Calculated properties

- orthorhombic GeAsSe (No. 52), interstitial Cu (Cu_{i}): DD-RSH-CAM distance from the Cu atom to its nearest neighbour, Se (charge +1) 2.42 Å, distance from the Cu atom to its nearest neighbour, Se (charge -1) 2.41 Å